DFT results

[PBEsol] monoclinic Na₆ZnTl₂ (C2/m, No. 12): Tl-site bond distance averaged over the first neighbor shell = 2.638 Å